1. non-crystalline Ga2O3, O atom (bonded to 3 Ga; 3.82 Å from the defect) at an O vacancy holding two H (charge 0; as two H on metals; the missing O was bonded to 3 Ga; nearest metals Ga at 1.8 Å, Ga at 1.9 Å, Ga at 2.0 Å, Ga at 2.8 Å and Ga at 3.2 Å): r2SCAN meta-GGA (remark: not checked against measurements; a learned potential made the glass; with the core hole its sign may differ) initial-state O 1s binding energy relative to the average for oxygen in the defect-free film -0.18 eV, O 1s binding energy shift without final-state effects, relative to the same atom in the absence of the defect 0.02 eV
2. amorphous In-Ga-O with In:Ga = 3:1, O atom (bonded to 4 In; 3.15 Å from the defect) at interstitial H (charge -1; as a hydroxyl; nearest metals In at 2.5 Å, In at 2.5 Å, In at 2.8 Å, In at 3.0 Å and In at 3.3 Å): r2SCAN meta-GGA (remark: not checked against measurements; a learned potential made the glass; it may ionize in a larger cell; metals trap two of the electrons, and in HSE06 such forms are almost never as stable as charge +1; includes a lasting rearrangement of the glass; without the cell's charged background, about 0.2 eV higher per unit of positive charge; with the core hole its sign may differ) initial-state O 1s binding energy relative to the average for oxygen in the defect-free film 0.10 eV, O 1s binding energy shift without final-state effects, relative to the same atom in the absence of the defect -0.35 eV
3. amorphous indium gallium zinc oxide with an atomic ratio of In:Ga:Zn = 3:2:1, O atom (bonded to 3 In and 1 Ga; 3.68 Å from the defect) at interstitial H (charge -1; as a hydroxyl; nearest metals Ga at 2.4 Å, In at 2.8 Å, In at 3.0 Å, In at 3.2 Å and Ga at 3.2 Å): r2SCAN meta-GGA (remark: not checked against measurements; a learned potential made the glass; it may ionize in a larger cell; metals trap two of the electrons, and in HSE06 such forms are almost never as stable as charge +1; includes a lasting rearrangement of the glass; without the cell's charged background, about 0.2 eV higher per unit of positive charge; with the core hole its sign may differ) initial-state O 1s binding energy relative to the average for oxygen in the defect-free film -0.07 eV, O 1s binding energy shift without final-state effects, relative to the same atom in the absence of the defect -0.18 eV
4. amorphous Ga-Zn oxide (Ga:Zn = 5:1), O atom (bonded to 3 Ga; 3.02 Å from the defect) at an O vacancy with one H 2.4 Å away (charge -1; as H on metal; the missing O was bonded to 3 Ga; the metals nearest to the vacant site are Ga at 1.5 Å, Ga at 1.7 Å, Ga at 2.1 Å, Ga at 3.1 Å and Zn at 3.4 Å): r2SCAN meta-GGA (remark: not checked against measurements; a learned potential made the glass; metals trap two of the electrons; without the cell's charged background, about 0.2 eV higher per unit of positive charge; with the core hole its sign may differ) initial-state O 1s binding energy relative to the average for oxygen in the defect-free film -0.48 eV, O 1s binding energy shift without final-state effects, relative to the same atom in the absence of the defect -0.31 eV
5. amorphous In-Ga-O with In:Ga = 1:5, O atom (bonded to 3 Ga; to 4 Ga without the defect; 1.79 Å from the defect) at an O vacancy with one H 2.9 Å away (charge -1; as H on metal; the missing O was bonded to 4 Ga; the metals nearest to the vacant site are Ga at 1.4 Å, Ga at 1.5 Å, Ga at 2.4 Å, Ga at 3.5 Å and Ga at 3.8 Å): r2SCAN meta-GGA (remark: not checked against measurements; a learned potential made the glass; metals trap two of the electrons, and in HSE06 such forms are almost never as stable as charge +1; without the cell's charged background, about 0.2 eV higher per unit of positive charge; with the core hole its sign may differ) initial-state O 1s binding energy relative to the average for oxygen in the defect-free film -0.59 eV, O 1s binding energy shift without final-state effects, relative to the same atom in the absence of the defect -0.36 eV
6. amorphous indium gallium zinc oxide with an atomic ratio of In:Ga:Zn = 1:1:2, O atom (bonded to 1 In and 2 Ga; 2.95 Å from the defect) at two interstitial H from a split H2 (charge 0; as one H on metal and a hydroxyl; the metals nearest to either H are Zn at 1.6 Å, Zn at 2.5 Å, In at 2.6 Å, In at 2.6 Å and In at 2.8 Å): r2SCAN meta-GGA (remark: not checked against measurements; a learned potential made the glass; with the core hole its sign may differ) initial-state O 1s binding energy relative to the average for oxygen in the defect-free film -0.28 eV, O 1s binding energy shift without final-state effects, relative to the same atom in the absence of the defect 0.14 eV
7. amorphous indium gallium zinc oxide with an atomic ratio of In:Ga:Zn = 3:1:1, O atom (bonded to 2 In, 1 Ga and 1 Zn; 2.73 Å from the defect) at an O vacancy (charge 0; the missing O was bonded to 1 In and 2 Ga; nearest metals In at 1.5 Å, Ga at 1.6 Å, Ga at 2.4 Å, Zn at 2.7 Å and In at 3.4 Å): r2SCAN meta-GGA (remark: not checked against measurements; a learned potential made the glass; with the core hole its sign may differ) initial-state O 1s binding energy relative to the average for oxygen in the defect-free film -0.14 eV, O 1s binding energy shift without final-state effects, relative to the same atom in the absence of the defect 0.06 eV
8. amorphous indium gallium zinc oxide with an atomic ratio of In:Ga:Zn = 2:1:2, O atom (bonded to 2 In and 2 Zn; to 1 In and 2 Zn without the defect; 3.95 Å from the defect) at an O vacancy (charge 0; the missing O was bonded to 2 In and 1 Zn; nearest metals In at 1.9 Å, Zn at 2.3 Å, Zn at 2.6 Å, In at 2.7 Å and Zn at 3.2 Å): r2SCAN meta-GGA (remark: not checked against measurements; a learned potential made the glass; it may ionize in a larger cell; with the core hole its sign may differ) initial-state O 1s binding energy relative to the average for oxygen in the defect-free film -0.32 eV, O 1s binding energy shift without final-state effects, relative to the same atom in the absence of the defect 0.18 eV
9. amorphous indium gallium zinc oxide with an atomic ratio of In:Ga:Zn = 2:3:1, O atom (bonded to 3 In and 1 Ga; 2.56 Å from the defect) at an O vacancy holding two H (charge 0; as two H on metals; the missing O was bonded to 1 In and 2 Ga; nearest metals Ga at 2.0 Å, In at 2.1 Å, Ga at 2.5 Å, In at 3.0 Å and Ga at 3.4 Å): r2SCAN meta-GGA (remark: not checked against measurements; a learned potential made the glass; with the core hole its sign may differ) initial-state O 1s binding energy relative to the average for oxygen in the defect-free film 0.37 eV, O 1s binding energy shift without final-state effects, relative to the same atom in the absence of the defect 0.33 eV
10. amorphous In-Ga-O with In:Ga = 1:2, O atom (bonded to 1 In and 2 Ga; 2.76 Å from the defect) at interstitial H (charge -1; as H on metal; nearest metals Ga at 1.5 Å, Ga at 1.9 Å, Ga at 2.8 Å, In at 3.0 Å and Ga at 3.1 Å): r2SCAN meta-GGA (remark: not checked against measurements; a learned potential made the glass; usually not the lowest form at this charge; without the cell's charged background, about 0.2 eV higher per unit of positive charge; with the core hole its sign may differ) initial-state O 1s binding energy relative to the average for oxygen in the defect-free film -0.36 eV, O 1s binding energy shift without final-state effects, relative to the same atom in the absence of the defect 0.14 eV
11. amorphous InGaZnO4 quenched at 270 K/ps, O atom (bonded to 3 In and 1 Zn; 2.96 Å from the defect) at an O vacancy with one H 4.6 Å away (charge +1; as H on metal; the missing O was bonded to 1 In and 3 Zn; the metals nearest to the vacant site are Zn at 1.9 Å, Zn at 2.3 Å, In at 2.6 Å, Zn at 2.9 Å and Ga at 3.2 Å): r2SCAN meta-GGA (remark: not checked against measurements; a learned potential made the glass; includes a lasting rearrangement of the glass; without the cell's charged background, about 0.2 eV higher per unit of positive charge; with the core hole its sign may differ) initial-state O 1s binding energy relative to the average for oxygen in the defect-free film -0.11 eV, O 1s binding energy shift without final-state effects, relative to the same atom in the absence of the defect 0.06 eV
12. amorphous indium gallium zinc oxide with an atomic ratio of In:Ga:Zn = 4:1:1, O atom (bonded to 3 In and 1 Ga; 2.27 Å from the defect) at an O vacancy (charge +2; the missing O was bonded to 2 In and 1 Ga; nearest metals In at 2.0 Å, Ga at 2.1 Å, In at 2.7 Å, Zn at 3.1 Å and Ga at 3.1 Å): r2SCAN meta-GGA (remark: not checked against measurements; a learned potential made the glass; without the cell's charged background, about 0.2 eV higher per unit of positive charge; with the core hole its sign may differ) initial-state O 1s binding energy relative to the average for oxygen in the defect-free film 0.43 eV, O 1s binding energy shift without final-state effects, relative to the same atom in the absence of the defect 0.33 eV
13. amorphous indium gallium zinc oxide with an atomic ratio of In:Ga:Zn = 1:3:6, O atom (bonded to 1 Ga and 3 Zn; 3.06 Å from the defect) at an O vacancy (charge 0; the missing O was bonded to 1 Ga and 2 Zn; nearest metals Zn at 1.3 Å, Ga at 1.6 Å, Ga at 2.8 Å, Zn at 2.9 Å and Zn at 3.4 Å): r2SCAN meta-GGA (remark: not checked against measurements; a learned potential made the glass; with the core hole its sign may differ) initial-state O 1s binding energy relative to the average for oxygen in the defect-free film 0.07 eV, O 1s binding energy shift without final-state effects, relative to the same atom in the absence of the defect 0.04 eV
14. amorphous Ga-Zn-O with Ga:Zn = 1:5, O atom (bonded to 1 Ga and 3 Zn; 3.23 Å from the defect) at an O vacancy (charge +2; the missing O was bonded to 4 Zn; nearest metals Zn at 1.6 Å, Zn at 1.9 Å, Zn at 2.2 Å, Zn at 2.5 Å and Zn at 3.1 Å): r2SCAN meta-GGA (remark: not checked against measurements; a learned potential made the glass; includes a lasting rearrangement of the glass; without the cell's charged background, about 0.2 eV higher per unit of positive charge; with the core hole its sign may differ) initial-state O 1s binding energy relative to the average for oxygen in the defect-free film 0.42 eV, O 1s binding energy shift without final-state effects, relative to the same atom in the absence of the defect 0.14 eV
15. amorphous In-Zn-O with In:Zn = 2:1, O atom (bonded to 3 In and 1 Zn; 2.75 Å from the defect) at an O vacancy with one H 3.8 Å away (charge -1; as H on metal; the missing O was bonded to 3 In and 1 Zn; the metals nearest to the vacant site are Zn at 1.8 Å, In at 1.8 Å, In at 2.2 Å, Zn at 2.9 Å and In at 3.2 Å): r2SCAN meta-GGA (remark: not checked against measurements; a learned potential made the glass; it may ionize in a larger cell; metals trap two of the electrons, and in HSE06 such forms are almost never as stable as charge +1; without the cell's charged background, about 0.2 eV higher per unit of positive charge; with the core hole its sign may differ) initial-state O 1s binding energy relative to the average for oxygen in the defect-free film 0.00 eV, O 1s binding energy shift without final-state effects, relative to the same atom in the absence of the defect 0.06 eV
16. amorphous indium gallium zinc oxide with an atomic ratio of In:Ga:Zn = 2:1:3, O atom (bonded to 3 In; 3.62 Å from the defect) at interstitial H (charge +1; as a hydroxyl; nearest metals In at 2.5 Å, In at 2.6 Å, Ga at 2.6 Å, Zn at 2.7 Å and In at 2.7 Å): r2SCAN meta-GGA (remark: not checked against measurements; a learned potential made the glass; without the cell's charged background, about 0.2 eV higher per unit of positive charge; with the core hole its sign may differ) initial-state O 1s binding energy relative to the average for oxygen in the defect-free film -0.29 eV, O 1s binding energy shift without final-state effects, relative to the same atom in the absence of the defect 0.11 eV